Crystal, Symmetry, Case, Method, Remark, Smallest-magnitude principal component of the carbon-13 HFC tensor [MHz], Principal ¹³C hyperfine coupling constant of intermediate magnitude [MHz], ¹³C hyperfine principal value A_zz (largest in magnitude) [MHz], Part of the ¹³C hyperfine constant a_iso due to core-electron spin polarization [MHz]
4H-SiC, -, "N_i-N_i pair, 4H polytype, charge +1, spin 1/2, about C1 symmetry, nucleus: C with 4 Si at 1.79 to 1.91 Å, 2.79 Å from the atom with the most spin", hybrid DFT (HSE06), this charge is never the stable one, 17.0, 17.2, 27.7, -3.34
C, Fd-3m, "Cl on C's site, charge +1, spin 1, about C2v symmetry, nucleus: C with 4 C at 1.52 to 1.54 Å, 3.65 Å from the atom with the most spin, mean of 4 alike", hybrid DFT (HSE06), -, 6.56, 6.70, 8.90, -0.52